DFT results

TlDy15O23(O2) (No. 1) by HSEsol => ΔH_f -3.51 eV atom⁻¹
DyMnGa (No. 189) by r²SCAN (remark: 4f moments left out; the magnetic order is undecided) => site magnetic moment (max.) 4.09 Bohr magnetons, saturation magnetization 0.29 T, absolute spin polarisation at the Fermi level 32 %, energy by which FM order is favored over the best competing order -183 meV per magnetic atom
Nd4PoTe5 (No. 26) by r2SCAN+rVV10 => ΔH_f -1.69 eV atom⁻¹
Ca4LaAsTe4 (No. 87) by HSE06 => calculated minimum direct energy gap 1.65 eV, calculated band gap with SOC 1.28 eV
Rb3AsSe3 (P213) by r2SCAN+rVV10 => calculated band gap 2.40 eV
orthorhombic AIS by r2SCAN+rVV10 => ΔH_f -0.55 eV atom⁻¹
ZrTiN2 (No. 227) by r²SCAN => volume per atom 10.8 Å3/atom
TaNi4Pb (P4/nmm) by r²SCAN => net magnetic moment μ 0.00 μB per atom
Cs2TcO3F3 (No. 160) by r²SCAN => ΔH_f -2.33 eV atom⁻¹
YZr2 (No. 191) by r²SCAN => shear modulus of elasticity 46 GPa, elastic modulus (E) 115 GPa
NbSe2Br2 (P-1) by r2SCAN+rVV10 => net magnetic moment μ 0.00 μB per atom
KCuHfSe3 (No. 63), (010) facet by r²SCAN (remark: may be polar) => specific surface energy 0.69 J/m2
Ra7Ba25O32 (No. 187) by r²SCAN => volume per atom 21.0 Å3/atom
cadmium silicon phosphide (No. 33) by r2SCAN+rVV10 => volume per atom 21.1 Å3/atom
Mg8Sn3Se14 (No. 13) by HSE06 => calculated band gap 1.02 eV
Ca8In2O11 (No. 2) by r²SCAN => mass density 4.14 g/cm^3, E_hull (compound itself excluded from the hull) 40 meV/atom, E_coh 5.37 eV atom⁻¹
NaLa3GeSe3 (No. 214) by HSE06 => calculated band gap 0.39 eV
Ir5PtBeZnAl4 (No. 44), (010) facet by r²SCAN (remark: on the IrPtBeZn side of (010), nearest to Be and Ir) => ΔE‡_diss(H2O*, r²SCAN) 0.39 eV, DFT-r2SCAN transition-state energy for bond cleavage in H2O -0.12 eV, r2SCAN dissociative adsorption energy of H2O (adjacent fragments) -1.60 eV
kesterite-type copper zinc tin sulfide by HSE06 => calculated minimum direct energy gap 1.31 eV, calculated band gap with SOC 1.31 eV
LiSr4SiS4 (Pban) by r²SCAN => mass density 3.22 g/cm^3, E_hull (compound itself excluded from the hull) 52 meV/atom, E_coh 4.49 eV atom⁻¹
KCuZrS3 (No. 63) by r²SCAN => mass density 3.71 g/cm^3, E_hull (compound itself excluded from the hull) -73 meV/atom, E_coh 4.70 eV atom⁻¹
CsZnScTe3 (No. 63), (152) facet by r²SCAN => specific surface energy 0.31 J/m2
ilmenite-type CuVO3 (No. 148) by r2SCAN+U => mass density 5.35 g/cm^3, E_hull (compound itself excluded from the hull) 15 meV/atom
NiIr3Zn4 (No. 229) by revTPSS => mass density 14.35 g/cm^3, N(E_F) 0.53 per eV per atom
SrLa2Y9Zn2S10 (No. 129) by r²SCAN => compression modulus 81 GPa
Mn2CoSn3 (No. 65), (001) facet by r²SCAN => vacuum work function 4.58 eV
LiMgCu4 (No. 216) by PBEsol => mass density 5.84 g/cm^3, N(E_F) 0.35 per eV per atom
K4SeS (P4/mmm) by HSE06 => volume per atom 36.0 Å3/atom
Ba3SrSn2RuO10 (No. 36) by r²SCAN => volume per atom 15.6 Å3/atom
zirconium tungstate (No. 2), (001) facet by r2SCAN+rVV10 => depth of the valence band maximum below the vacuum level in semilocal DFT 9.14 eV, electron affinity E_ea calculated with a semilocal XC functional 7.14 eV
AgVMoS4 (No. 51) by r2SCAN+rVV10 => ΔH_f -0.86 eV atom⁻¹
Bi2Sb3Te5 (Pm) by r2SCAN+U+rVV10 => shear modulus of elasticity 14 GPa, elastic modulus (E) 36 GPa